DFT results

## MnGa2SbO8 in Cmmm, at 5 GPa
DFT-r2SCAN results
volume: 10.0 Å³ per atom